Calculated properties

Ag in Fm-3m, Mg on Ag's site at the coherent twin boundary on (111)
functional: r²SCAN (VASP)
remark: not checked against measurements
segregation energy at the site closest to the fault plane (negative = bound): -0.012 eV

cubic AlN in F$\bar{4}$3m, substitutional Ti on the Al site at the (111) intrinsic stacking fault, in the q = +1 charge state
functional: HSE06 on r²SCAN geometries (VASP)
remark: not checked against measurements; uncertain by about 0.02 eV from the potential step across the fault
dopant segregation energy at the site closest to the fault plane, taken from the side of the polar fault with the lower dopant energy, negative values meaning segregation is favored: 0.231 eV
dopant segregation energy at the most favorable site near the fault, taken from the side of the polar fault with the lower dopant energy, negative values meaning segregation is favored: 0.018 eV

single Cu_N substitution 2.1 Å below the (100) surface of TiN
functional: r²SCAN+rVV10 on rescaled rev-vdW-DF2 geometries
remark: the same calculation in rev-vdW-DF2 missed its lab check on pure metals; reference state: run without spin, though it may be magnetic
solute segregation energy (zero at the corresponding site 4.3 Å deep, negative where this site is more stable): -0.03 eV

cubic CSi in F$\bar{4}$3m, Cu in an interstitial site at the intrinsic (111) stacking fault, in the q = +1 charge state
functional: PBEsol on rescaled r²SCAN geometries (VASP)
remark: not checked against measurements; uncertain by about 0.01 eV from the potential step across the fault
minimum segregation energy over sites in the planar fault, for the side of the polar fault on which the defect has the lower energy, negative if bound to the fault: 0.366 eV
dopant segregation energy at the most favorable site near the fault, taken from the side of the polar fault with the lower dopant energy, negative values meaning segregation is favored: 0.021 eV

hexagonal Ti in P6$_3$/mmc, substitutional Sc on the Ti site at the maximum of the generalized stacking fault energy (GSFE) curve for 1/3[$\bar{1}$2$\bar{1}$0] slip on the (10$\bar{1}$0) plane
functional: PBEsol on r²SCAN geometries
remark: not checked against measurements
segregation energy at the site closest to the fault plane (negative = bound): -0.142 eV

substitutional Ag at the Ni site 1.4 Å below the Al-terminated NiAl(100) surface
functional: rev-vdW-DF2
remark: this method missed its lab check on pure metals; metastable, as a structure with a displaced host atom lies lower; reference state: run without spin, though it may be magnetic
solute segregation energy (zero at the corresponding site 4.3 Å deep, negative where this site is more stable): -0.14 eV